Relaxed structures from a DFT study of these cases:
- Ta in place of one Si atom in the top plane of the Co/Si-terminated CoSi2(110) surface
- Ta in place of one Si atom 1.9 Å below the Co/Si-terminated CoSi2(110) surface
- Ta in place of one Si atom 3.8 Å below the Co/Si-terminated CoSi2(110) surface

They can include metastable forms, forms that only their symmetry keeps from distorting, and reference structures, such as a clean host or a free molecule. Many lattices were held, and may come from another functional. Learned potentials proposed many of the starting structures, and made any amorphous part.

A slab (24 Co, 47 Si and 1 Ta atoms), relaxed in rev-vdW-DF2 with the first 24 atoms held:
72
Lattice="9.2596 0 0 -3.0865 8.73 0 0 0 23" pbc="T T F"
Si 0.772 1.091 5.5
Co 3.086 1.091 5.5
Si 5.401 1.091 5.5
Co 0 3.274 5.5
Si 2.315 3.274 5.5
Si 6.945 3.274 5.5
Si -0.772 5.456 5.5
Si 3.858 5.456 5.5
Co 6.173 5.456 5.5
Si 0.772 7.639 5.5
Co 3.086 7.639 5.5
Si 5.402 7.639 5.5
Co 0 0 7.39
Si 2.315 0 7.39
Si 6.945 0 7.39
Si -0.772 2.183 7.39
Si 3.858 2.183 7.39
Co 6.173 2.183 7.39
Si 0.772 4.365 7.39
Co 3.087 4.365 7.39
Si 5.401 4.365 7.39
Si -2.315 6.548 7.39
Co 0 6.548 7.39
Si 2.315 6.548 7.39
Si 0.773 1.093 9.287
Co 3.091 1.093 9.276
Si 5.409 1.093 9.292
Co 0 3.274 9.29
Si 2.316 3.275 9.287
Si 6.946 3.275 9.287
Si -0.771 5.458 9.287
Si 3.855 5.455 9.287
Co 6.173 5.461 9.276
Si 0.772 7.635 9.287
Co 3.087 7.64 9.29
Si 5.4 7.646 9.292
Co -0.003 0.012 11.188
Si -0.769 2.187 11.188
Si 3.864 2.188 11.16
Co 6.185 2.184 11.188
Si 0.765 4.356 11.195
Co 3.077 4.367 11.178
Si 5.396 4.355 11.15
Co 0.005 6.539 11.178
Si -2.312 6.555 11.159
Si 2.319 6.553 11.191
Si -0.779 8.721 11.15
Si 3.852 8.722 11.196
Co 3.08 1.083 12.988
Co 6.168 5.447 12.988
Si 0.76 1.081 13.127
Si 5.387 1.102 13.096
Co 0.014 3.293 13.122
Si 2.34 3.279 13.106
Si 6.939 3.259 13.127
Si -0.776 5.482 13.106
Si 3.862 5.452 13.086
Si 0.766 7.641 13.086
Co 3.083 7.634 13.094
Si 5.417 7.629 13.096
Si 6.959 0.021 14.947
Si 2.283 6.502 14.943
Si 2.327 0.086 14.953
Si 3.789 2.139 14.973
Co 6.118 2.165 14.959
Co 3.146 4.336 14.953
Si 5.479 4.406 14.953
Si 6.926 6.468 14.973
Co -0.047 6.594 14.953
Co 6.175 8.673 14.959
Si 8.458 2.139 15.052
Ta 0.725 4.299 15.138

A slab (24 Co, 47 Si and 1 Ta atoms), relaxed in rev-vdW-DF2 with the first 24 atoms held:
72
Lattice="9.2596 0 0 -3.0865 8.73 0 0 0 23" pbc="T T F"
Si 0.772 1.091 5.5
Co 3.086 1.091 5.5
Si 5.401 1.091 5.5
Co 0 3.274 5.5
Si 2.315 3.274 5.5
Si 6.945 3.274 5.5
Si -0.772 5.456 5.5
Si 3.858 5.456 5.5
Co 6.173 5.456 5.5
Si 0.772 7.639 5.5
Co 3.086 7.639 5.5
Si 5.402 7.639 5.5
Co 0 0 7.39
Si 2.315 0 7.39
Si 6.945 0 7.39
Si -0.772 2.183 7.39
Si 3.858 2.183 7.39
Co 6.173 2.183 7.39
Si 0.772 4.365 7.39
Co 3.087 4.365 7.39
Si 5.401 4.365 7.39
Si -2.315 6.548 7.39
Co 0 6.548 7.39
Si 2.315 6.548 7.39
Si 0.766 1.09 9.292
Co 3.087 1.093 9.266
Si 5.407 1.094 9.286
Co -0.004 3.269 9.311
Si 2.315 3.273 9.285
Si 6.941 3.275 9.285
Si -0.775 5.453 9.275
Si 3.856 5.455 9.287
Co 6.171 5.459 9.301
Si 0.772 7.64 9.281
Co 3.087 7.641 9.263
Si 5.4 7.642 9.295
Si 2.316 6.545 11.141
Si -0.782 8.725 11.139
Co 9.25 0.006 11.195
Si -0.738 2.212 11.246
Si 3.853 2.178 11.162
Co 6.185 2.184 11.179
Si 0.765 4.342 11.214
Co 3.085 4.36 11.174
Si 5.399 4.387 11.215
Co -0.004 6.542 11.154
Si 6.915 6.526 11.226
Si 3.852 8.725 11.157
Co 3.064 1.064 13.008
Si 6.883 3.174 13.044
Si -0.697 5.555 13.025
Co 3.076 7.625 13.004
Si 0.756 1.098 13.097
Si 5.381 1.086 13.11
Si 2.301 3.244 13.053
Si 3.838 5.45 13.091
Si 0.777 7.638 13.083
Si 5.379 7.604 13.078
Co 0.011 3.333 13.207
Co 6.187 5.404 13.159
Si 3.792 2.165 14.922
Co 2.919 4.412 14.892
Si -0.775 8.706 14.93
Si 3.78 8.72 14.948
Co 6.133 8.694 14.91
Co 6.114 2.217 14.982
Co 0.009 6.534 14.967
Si 2.295 6.661 15.001
Si 8.542 2.026 15.098
Ta -1.49 4.375 15.14
Si 5.151 4.391 15.103
Si 6.845 6.665 15.168

A slab (24 Co, 47 Si and 1 Ta atoms), relaxed in rev-vdW-DF2 with the first 24 atoms held:
72
Lattice="9.2596 0 0 -3.0865 8.73 0 0 0 23" pbc="T T F"
Si 0.772 1.091 5.5
Co 3.086 1.091 5.5
Si 5.401 1.091 5.5
Co 0 3.274 5.5
Si 2.315 3.274 5.5
Si 6.945 3.274 5.5
Si -0.772 5.456 5.5
Si 3.858 5.456 5.5
Co 6.173 5.456 5.5
Si 0.772 7.639 5.5
Co 3.086 7.639 5.5
Si 5.402 7.639 5.5
Co 0 0 7.39
Si 2.315 0 7.39
Si 6.945 0 7.39
Si -0.772 2.183 7.39
Si 3.858 2.183 7.39
Co 6.173 2.183 7.39
Si 0.772 4.365 7.39
Co 3.087 4.365 7.39
Si 5.401 4.365 7.39
Si -2.315 6.548 7.39
Co 0 6.548 7.39
Si 2.315 6.548 7.39
Si 0.763 1.08 9.297
Co 3.081 1.091 9.281
Si 5.4 1.099 9.289
Co 0.002 3.269 9.281
Si 2.316 3.275 9.296
Si 6.945 3.261 9.296
Co 6.177 5.442 9.28
Si -0.763 5.457 9.289
Si 3.859 5.457 9.289
Si 0.76 7.635 9.296
Co 3.072 7.637 9.28
Si 5.389 7.621 9.272
Si 2.322 0.001 11.179
Si -0.772 2.189 11.179
Si 3.864 2.195 11.172
Co 6.173 2.18 11.196
Si 0.782 4.374 11.172
Co 3.096 4.378 11.179
Si 5.407 4.364 11.188
Co -0.002 6.547 11.195
Si 6.946 6.535 11.171
Si 2.313 6.553 11.188
Si 3.847 8.726 11.172
Co 6.149 8.695 11.176
Co 3.154 1.104 13.046
Co -0.009 3.341 13.046
Si 2.352 3.326 13.132
Si 6.946 3.267 13.135
Si 3.856 5.45 13.117
Co 6.179 5.457 13.054
Si 0.766 7.637 13.135
Co 3.086 7.644 13.056
Si 5.384 7.612 13.141
Ta 0.77 1.089 13.185
Si 5.47 1.125 13.163
Si -0.762 5.532 13.163
Si 6.938 0.012 14.975
Si 3.841 2.154 14.999
Co 6.185 2.225 15.034
Si 0.752 4.338 15.001
Co 3.106 4.39 15.011
Si 5.414 4.402 14.962
Si -2.302 6.541 14.978
Co 0.037 6.571 15.034
Si 2.344 6.567 14.96
Si 2.423 0.033 15.076
Si -0.774 2.295 15.078
Co 6.157 8.706 15.089

A slab (24 Co, 47 Si and 1 Ta atoms), relaxed in rev-vdW-DF2 with the first 24 atoms held:
72
Lattice="9.2596 0 0 -3.0865 8.73 0 0 0 23" pbc="T T F"
Si 0.772 1.091 5.5
Co 3.086 1.091 5.5
Si 5.401 1.091 5.5
Co 0 3.274 5.5
Si 2.315 3.274 5.5
Si 6.945 3.274 5.5
Si -0.772 5.456 5.5
Si 3.858 5.456 5.5
Co 6.173 5.456 5.5
Si 0.772 7.639 5.5
Co 3.086 7.639 5.5
Si 5.402 7.639 5.5
Co 0 0 7.39
Si 2.315 0 7.39
Si 6.945 0 7.39
Si -0.772 2.183 7.39
Si 3.858 2.183 7.39
Co 6.173 2.183 7.39
Si 0.772 4.365 7.39
Co 3.087 4.365 7.39
Si 5.401 4.365 7.39
Si -2.315 6.548 7.39
Co 0 6.548 7.39
Si 2.315 6.548 7.39
Si 0.768 1.089 9.304
Co 3.093 1.101 9.277
Si 5.408 1.1 9.299
Co 0 3.279 9.28
Si 2.32 3.283 9.299
Si 6.933 3.257 9.3
Si 3.847 5.44 9.3
Co 6.161 5.44 9.303
Si -0.75 5.464 9.289
Si 0.77 7.635 9.304
Co 3.091 7.641 9.28
Si 5.401 7.662 9.289
Si 2.347 0.046 11.198
Co -0.017 0.067 11.233
Si 3.849 2.17 11.193
Co 6.156 2.176 11.221
Si 8.462 2.253 11.182
Co 3.086 4.347 11.22
Si 5.386 4.343 11.229
Si 0.774 4.354 11.191
Si 2.389 6.546 11.182
Co 0.068 6.554 11.233
Si 3.847 8.729 11.191
Ta -2.31 6.556 11.272
Co 3.096 1.106 13.073
Co -0.005 3.267 13.063
Co 3.081 7.633 13.063
Si 0.777 1.093 13.173
Si 5.408 1.095 13.16
Si 6.936 3.225 13.168
Si 2.315 3.282 13.16
Si 3.814 5.432 13.167
Co 6.147 5.421 13.212
Si -0.712 5.451 13.192
Si 0.77 7.645 13.173
Si 5.375 7.694 13.192
Si -2.258 6.629 14.94
Co -0.002 0.033 15.045
Si 2.349 0.05 15.026
Si 3.827 2.14 15.025
Co 6.18 2.136 15.042
Si -0.758 2.238 15.017
Si 5.318 4.249 15
Si 0.715 4.321 15.017
Co 3.039 4.357 15.042
Co 0.03 6.558 15.046
Si 2.361 6.58 15.017
Si 3.834 8.664 15.016
